Simulation summary

Task: estimate the RPA@r2SCAN result for AuCu (R-3m).
Answer: energy relative to the I41/amd structure 67.86 meV/atom

Task: estimate the TPSS result for ScVO4 (P2/c) (remark: doubtful: it includes the strain energy of another functional's geometry).
Answer: energy relative to the I41/amd structure 33.33 meV/atom